First-principles data

Task: estimate the r2SCAN result for Cd$_{2}$SSe (No. 8).
Answer: configurational energy relative to the ordered Cm structure containing 44% unlike pairs 1.301 meV atom⁻¹

Task: estimate the GFN1-xTB (tight binding) result for Ga2AlAs3 (Cm) (Cm order with 50% unlike pairs).
Answer: configurational energy relative to the ordered Cm structure containing 44% unlike pairs -2.004 meV atom⁻¹

Q: What does PET-OMat-S (machine-learned potential) give for Ga$_{3}$PAs$_{2}$ (No. 8) (Cm site ordering, fraction of unlike pairs = 50%)?
A: The configurational energy relative to the ordered Cm structure containing 44% unlike pairs is -1.761 meV atom⁻¹.

Task: estimate the rev-vdW-DF2 result for AlIn$_{2}$Sb$_{3}$ (No. 8) (Cm site ordering, fraction of unlike pairs = 39%).
Answer: configurational energy relative to the ordered Cm structure containing 44% unlike pairs -3.003 meV atom⁻¹

Q: What does MACE-MPA-0 (machine-learned potential) give for Al$_{2}$GaN$_{3}$ (No. 8) (Cm site ordering, fraction of unlike pairs = 39%)?
A: The configurational energy relative to the ordered Cm structure containing 44% unlike pairs is -3.449 meV atom⁻¹.

Task: estimate the PBE0 result for In3As2Sb (Cm) (Cm order with 50% unlike pairs) (remark: doubtful: it includes the strain energy of another functional's geometry).
Answer: configurational energy relative to the ordered Cm structure containing 44% unlike pairs -5.764 meV atom⁻¹